First-principles data

| Formula | Case | Functional | Remark | Result |
|---|---|---|---|---|
| CCCCO on Ru(10-11) | - | RPBE//rev-vdW-DF2 | the same calculation in rev-vdW-DF2 missed its lab check | formation energy relative to CH4(g), H2O(g) and H2(g) 6.57 eV |
| AlHI adsorbed on Mo(110) | - | optB88-vdW//rev-vdW-DF2 | the same calculation in rev-vdW-DF2 missed its lab check; an adsorbate has partly split; some starts fell apart, so it may be short-lived | energy of formation from Al(s) and HI(g) -3.20 eV |
| chlorine incorporated in place of oxygen in an amorphous InGaZnO4 network quenched at 3 kelvin per picosecond | site mean, E_F set to the CBM, μ values = ½E(Cl2) and ½E(O2) | r2SCAN | a learned potential made the glass; not checked against measurements; some of its traps are shallow in r2SCAN, and may ionise in a larger cell | E_form, charge state -1 3.49 eV |
| Al(N(CH3)3) adsorbed on Rh(111) precovered with 11.9 AlF per nm² | surface cell area 1.01 nm² | rev-vdW-DF2 | this method missed its lab check on clean surfaces; the layer rearranges into a higher form than its reference, and a lower one may exist; the search may have missed a lower arrangement of the layer | energy of formation from Al(s), CH4(g), NH3(g) and H2(g) 3.33 eV; change in E_ads with respect to the pristine surface (positive = less strongly bound) 3.43 eV |